Computed values

[MACE-MPA-0 (machine-learned potential)] Nb3AsP2 in Fdd2, #43: volume per atom = 16.2 Å3/atom
[PET-OMat-S (machine-learned potential)] Sc2Ni3Si in P63/mmc: volume per atom = 13.8 Å3/atom
[r²SCAN] Zn6Ni4SrBa in Amm2, #38: volume per atom = 17.4 Å3/atom
[rVV10] CaThI6 in C2/m: volume per atom = 43.9 Å3/atom